DFT results

Q: What does HSE06 give for tetragonal AuInSn in P4₂/mmc (remark: doubtful: it includes the strain energy of another functional's geometry)?
A: The energy relative to the F-43m phase is 4.20 meV/atom.